DFT results

Task: estimate the rev-vdW-DF2 result for single Bi atom on free-standing monolayer 1H-TaS2 with a single Ta vacancy (remark: the same calculation in r2SCAN+rVV10 missed its lab check).
Answer: maximum binding energy over all sites, relative to the free atom (positive = bound) 4.13 eV, E_TS − E_free atom for penetration through the sheet -3.06 eV, most favourable site energy per Bi atom relative to bulk Bi -1.35 eV, energy relative to bulk Bi at the transition state for passing through -0.28 eV, most favorable site energy, adatom on the perfect sheet as reference -1.76 eV and ΔE_TS for passing through the sheet (ref. adatom on pristine sheet) -0.69 eV

Task: estimate the r2SCAN+rVV10 result for single Ca atom on a freestanding hexagonal-phase SiO2 bilayer, pristine (remark: this method missed its lab check).
Answer: maximum binding energy over all sites, relative to the free atom (positive = bound) 0.43 eV, E_TS − E_free atom for penetration through the sheet 1.16 eV, most favourable site energy per Ca atom relative to bulk Ca 1.80 eV and energy relative to bulk Ca at the transition state for passing through 3.40 eV

Task: estimate the RPBE-D3(0) on r2SCAN+rVV10 geometries result for an isolated O atom on a free-standing pristine graphene sheet (remark: barely checked against measurements).
Answer: atomic binding energy at the strongest binding site (free-atom reference, exothermic positive) 1.82 eV and energy relative to ½ O2 (at its deepest site) 1.06 eV

Q: What does r2SCAN give for the P–P solute pair (both atoms on Cu lattice sites) in Cu (copper) (Fm-3m, no. 225) (108-site supercell, pair separation 3.11 Å, lattice-site separation 2.53 Å, 4 common host neighbors) (remark: this method missed its lab check on indium's pairs in Cu and Ag)?
A: The E_b (positive if bound) is -0.092 eV.

Q: What does HSE06+rVV10 on r2SCAN+rVV10 geometries give for Y/1H-MoSe2 free-standing monolayer with one Se2 double vacancy, both Se atoms of a column removed (one Y atom) (remark: the same calculation in r2SCAN+rVV10 missed its lab check)?
A: The maximum binding energy over all sites, relative to the free atom (positive = bound) is 5.46 eV, the E_TS − E_free atom for penetration through the sheet is -3.54 eV, the most favorable site energy, adatom on the perfect sheet as reference is -3.38 eV and the ΔE_TS for passing through the sheet (ref. adatom on pristine sheet) is -1.46 eV.

Q: What does r2SCAN+rVV10 give for one Se atom on free-standing pristine monolayer h-BN (remark: barely checked against measurements)?
A: The atomic binding energy at the strongest binding site (free-atom reference, exothermic positive) is 0.45 eV.

Q: What does RPBE on r2SCAN+rVV10 geometries give for one Bi atom on free-standing monolayer 1H-MoSe2 with a vacancy of one Mo and all its six Se neighbours (remark: the same calculation in r2SCAN+rVV10 missed its lab check; the empty opening is metastable)?
A: The maximum binding energy over all sites, relative to the free atom (positive = bound) is 5.20 eV and the most favorable site energy, adatom on the perfect sheet as reference is -5.24 eV.

Task: estimate the RPBE on r2SCAN+rVV10 geometries result for one Ag atom on free-standing monolayer 1H-WSe2 with two neighbouring Se vacancies in the upper face (remark: the same calculation in r2SCAN+rVV10 missed its lab check).
Answer: maximum binding energy over all sites, relative to the free atom (positive = bound) 1.33 eV, E_TS − E_free atom for penetration through the sheet 3.01 eV, most favorable site energy, adatom on the perfect sheet as reference -1.26 eV and ΔE_TS for passing through the sheet (ref. adatom on pristine sheet) 3.07 eV

Task: estimate the rev-vdW-DF2 on r2SCAN+rVV10 geometries result for Mn single atom on free-standing 1L h-BN with a four-atom vacancy cluster (one N plus three neighbours) whose 6 rim atoms are substituted by O (remark: the same calculation in r2SCAN+rVV10 missed its lab check).
Answer: maximum binding energy over all sites, relative to the free atom (positive = bound) 0.23 eV and most favorable site energy, adatom on the perfect sheet as reference -0.06 eV

Task: estimate the RPBE on r2SCAN+rVV10 geometries result for single Al atom on freestanding pristine monolayer GaS (remark: the same calculation in r2SCAN+rVV10 missed its lab check).
Answer: maximum binding energy over all sites, relative to the free atom (positive = bound) 0.59 eV and E_TS − E_free atom for penetration through the sheet 1.05 eV

Task: estimate the RPBE on r2SCAN+rVV10 geometries result for one Ta atom on free-standing monolayer h-BN with a single B vacancy whose 3 rim atoms are replaced by O (remark: the same calculation in r2SCAN+rVV10 missed its lab check).
Answer: maximum binding energy over all sites, relative to the free atom (positive = bound) 1.75 eV, E_TS − E_free atom for penetration through the sheet 0.29 eV, most favorable site energy, adatom on the perfect sheet as reference -1.65 eV and ΔE_TS for passing through the sheet (ref. adatom on pristine sheet) 0.39 eV

Q: What does RPBE on r2SCAN+rVV10 geometries give for Zr adatom on pristine freestanding monolayer h-BN (remark: the same calculation in r2SCAN+rVV10 missed its lab check)?
A: The maximum binding energy over all sites, relative to the free atom (positive = bound) is 0.46 eV and the E_TS − E_free atom for penetration through the sheet is 4.23 eV.

Task: estimate the RPBE on r2SCAN+rVV10 geometries result for Ir/1H-WSe2 free-standing monolayer with one Se2 double vacancy, both Se atoms of a column removed (one Ir atom) (remark: the same calculation in r2SCAN+rVV10 missed its lab check).
Answer: maximum binding energy over all sites, relative to the free atom (positive = bound) 4.45 eV, E_TS − E_free atom for penetration through the sheet -3.36 eV, most favorable site energy, adatom on the perfect sheet as reference -2.61 eV and ΔE_TS for passing through the sheet (ref. adatom on pristine sheet) -1.52 eV

Q: What does RPBE on r2SCAN+rVV10 geometries give for isolated Cu atom on substrate-free 1H-WS2 single layer with a same-side S vacancy pair on nearest-neighbour sites of the upper face (remark: the same calculation in r2SCAN+rVV10 missed its lab check)?
A: The maximum binding energy over all sites, relative to the free atom (positive = bound) is 2.15 eV, the E_TS − E_free atom for penetration through the sheet is 2.35 eV, the most favorable site energy, adatom on the perfect sheet as reference is -1.61 eV and the ΔE_TS for passing through the sheet (ref. adatom on pristine sheet) is 2.89 eV.

Task: estimate the RPBE on rescaled r2SCAN geometries result for the N-O interstitial pair in Mo (molybdenum) (Im-3m, no. 229) (108-atom host supercell) (remark: not checked against measurements; the interaction reaches far, so further shells and periodic images may matter).
Answer: binding energy (most stable structure identified, positive for attraction and negative for repulsion) 0.558 eV

Task: estimate the RPBE on r2SCAN+rVV10 geometries result for one Ir atom on free-standing monolayer 1H-MoS2 with one S vacancy in the top face, under 2% biaxial tensile strain (remark: the same calculation in r2SCAN+rVV10 missed its lab check).
Answer: maximum binding energy over all sites, relative to the free atom (positive = bound) 4.68 eV, E_TS − E_free atom for penetration through the sheet -1.30 eV, most favorable site energy, adatom on the perfect sheet as reference -2.12 eV and ΔE_TS for passing through the sheet (ref. adatom on pristine sheet) 1.26 eV

Task: estimate the r2SCAN+rVV10 result for one Rh atom on free-standing monolayer 1H-MoS2 with one S vacancy in the top face, under 2% biaxial tensile strain (remark: this method missed its lab check).
Answer: maximum binding energy over all sites, relative to the free atom (positive = bound) 4.90 eV, E_TS − E_free atom for penetration through the sheet -1.32 eV, most favourable site energy per Rh atom relative to bulk Rh 0.89 eV, energy relative to bulk Rh at the transition state for passing through 4.46 eV, most favorable site energy, adatom on the perfect sheet as reference -1.81 eV and ΔE_TS for passing through the sheet (ref. adatom on pristine sheet) 1.77 eV

Task: estimate the RPBE on rescaled r2SCAN geometries result for an interstitial oxygen atom paired with a substitutional phosphorus atom on the aluminum site in Al (aluminum) (Fm-3m, no. 225) (108-site supercell, pair separation 4.57 Å, 1 common host neighbor, O coordinated by 4 Al) (remark: not checked against measurements; takes r2SCAN's k-mesh correction, which is too large for this functional).
Answer: E_b (positive if bound) 0.044 eV

Q: What does RPBE on r2SCAN+rVV10 geometries give for isolated Ni atom on a suspended pristine 1H-WSe2 monolayer (remark: the same calculation in r2SCAN+rVV10 missed its lab check)?
A: The maximum binding energy over all sites, relative to the free atom (positive = bound) is 2.01 eV and the E_TS − E_free atom for penetration through the sheet is -0.25 eV.

Q: What does RPBE on r2SCAN+rVV10 geometries give for Ru single atom + V_Se(top) in free-standing 1H-WSe2 monolayer (remark: the same calculation in r2SCAN+rVV10 missed its lab check)?
A: The maximum binding energy over all sites, relative to the free atom (positive = bound) is 4.06 eV, the E_TS − E_free atom for penetration through the sheet is -0.65 eV, the most favorable site energy, adatom on the perfect sheet as reference is -2.45 eV and the ΔE_TS for passing through the sheet (ref. adatom on pristine sheet) is 0.95 eV.

Q: What does rev-vdW-DF2 on r2SCAN+rVV10 geometries give for In adatom on free-standing graphene with a divacancy having 4 edge C atoms substituted by N (remark: the same calculation in r2SCAN+rVV10 missed its lab check)?
A: The maximum binding energy over all sites, relative to the free atom (positive = bound) is 3.74 eV, the E_TS − E_free atom for penetration through the sheet is -2.31 eV, the most favorable site energy, adatom on the perfect sheet as reference is -2.80 eV and the ΔE_TS for passing through the sheet (ref. adatom on pristine sheet) is -1.36 eV.

Task: estimate the RPBE on r2SCAN+rVV10 geometries result for one niobium atom on a free-standing graphene sheet with a four-atom vacancy (a carbon atom and its three bonded neighbours removed) (remark: the same calculation in r2SCAN+rVV10 missed its lab check).
Answer: maximum binding energy over all sites, relative to the free atom (positive = bound) 4.93 eV and most favorable site energy, adatom on the perfect sheet as reference -4.20 eV

Q: What does PBEsol on rescaled r2SCAN geometries give for the Al-H pair (Al on Ru's site and interstitial H) in Ru (P63/mmc) (96-site supercell, 3.28 Å apart, sharing 3 host neighbours, H beside 6 Ru) (remark: not checked against measurements)?
A: The E_b (positive if bound) is 0.060 eV.

Q: What does HSE06+rVV10 on r2SCAN+rVV10 geometries give for one Pd atom on free-standing monolayer 1H-MoS2 with one S vacancy in the top face, under 4% biaxial tensile strain (remark: the same calculation in r2SCAN+rVV10 missed its lab check)?
A: The maximum binding energy over all sites, relative to the free atom (positive = bound) is 4.43 eV, the E_TS − E_free atom for penetration through the sheet is -1.35 eV, the most favorable site energy, adatom on the perfect sheet as reference is -2.05 eV and the ΔE_TS for passing through the sheet (ref. adatom on pristine sheet) is 1.03 eV.

Q: What does RPBE on r2SCAN+rVV10 geometries give for Fe single atom + V_S(top) in free-standing 1H-WS2 monolayer (remark: the same calculation in r2SCAN+rVV10 missed its lab check)?
A: The maximum binding energy over all sites, relative to the free atom (positive = bound) is 2.94 eV, the E_TS − E_free atom for penetration through the sheet is 1.26 eV, the most favorable site energy, adatom on the perfect sheet as reference is -1.72 eV and the ΔE_TS for passing through the sheet (ref. adatom on pristine sheet) is 2.47 eV.

Task: estimate the r2SCAN+rVV10 result for one W atom on a freestanding ML h-BN membrane with a single N-site vacancy (V_N) (remark: this method missed its lab check).
Answer: maximum binding energy over all sites, relative to the free atom (positive = bound) 4.69 eV, E_TS − E_free atom for penetration through the sheet -2.03 eV, most favourable site energy per W atom relative to bulk W 3.67 eV, energy relative to bulk W at the transition state for passing through 6.32 eV, most favorable site energy, adatom on the perfect sheet as reference -4.35 eV and ΔE_TS for passing through the sheet (ref. adatom on pristine sheet) -1.69 eV

Task: estimate the RPBE on rev-vdW-DF2 geometries result for one W atom on free-standing monolayer 1H-TaS2 with O in place of one S of the upper face (remark: the same calculation in r2SCAN+rVV10 missed its lab check).
Answer: maximum binding energy over all sites, relative to the free atom (positive = bound) 6.27 eV, E_TS − E_free atom for penetration through the sheet -3.28 eV, most favorable site energy, adatom on the perfect sheet as reference -1.23 eV and ΔE_TS for passing through the sheet (ref. adatom on pristine sheet) 1.77 eV

Task: estimate the rev-vdW-DF2 result for isolated Au atom on a suspended pristine 1H-NbS2 monolayer (remark: the same calculation in r2SCAN+rVV10 missed its lab check).
Answer: maximum binding energy over all sites, relative to the free atom (positive = bound) 2.01 eV, E_TS − E_free atom for penetration through the sheet 0.89 eV, most favourable site energy per Au atom relative to bulk Au 1.36 eV and energy relative to bulk Au at the transition state for passing through 4.26 eV

Q: What does rev-vdW-DF2 on r2SCAN+rVV10 geometries give for one K atom on a freestanding ML h-BN membrane with a single N-site vacancy (V_N) (remark: the same calculation in r2SCAN+rVV10 missed its lab check)?
A: The maximum binding energy over all sites, relative to the free atom (positive = bound) is 1.25 eV, the E_TS − E_free atom for penetration through the sheet is 6.28 eV, the most favorable site energy, adatom on the perfect sheet as reference is -1.03 eV and the ΔE_TS for passing through the sheet (ref. adatom on pristine sheet) is 6.50 eV.

Task: estimate the RPBE on rescaled r2SCAN geometries result for the pair formed by an off-center O_Ir substitutional defect and an interstitial N atom in Ir (iridium) (Fm-3m, no. 225) (108-site supercell, N–O distance 2.27 Å, no shared host neighbors, N coordinated by 3 Ir and O by 3 Ir) (remark: not checked against measurements; may include binding to the vacancy beside O; the interaction reaches far, so further shells and periodic images may matter).
Answer: E_b (positive if bound) 0.774 eV

Task: estimate the r2SCAN+rVV10 result for one Ir atom on substrate-free monolayer 1H-MoTe2 with an isolated O_Te point defect in the top Te sublayer (remark: this method missed its lab check).
Answer: maximum binding energy over all sites, relative to the free atom (positive = bound) 5.03 eV, most favourable site energy per Ir atom relative to bulk Ir 2.55 eV and most favorable site energy, adatom on the perfect sheet as reference -1.59 eV

Q: What does r2SCAN+rVV10 give for one Na atom on substrate-free monolayer 1H-MoSe2 with an isolated O_Se point defect in the top Se sublayer (remark: this method missed its lab check)?
A: The maximum binding energy over all sites, relative to the free atom (positive = bound) is 1.72 eV, the E_TS − E_free atom for penetration through the sheet is 3.75 eV, the most favourable site energy per Na atom relative to bulk Na is -0.59 eV, the energy relative to bulk Na at the transition state for passing through is 4.88 eV, the most favorable site energy, adatom on the perfect sheet as reference is -0.53 eV and the ΔE_TS for passing through the sheet (ref. adatom on pristine sheet) is 4.94 eV.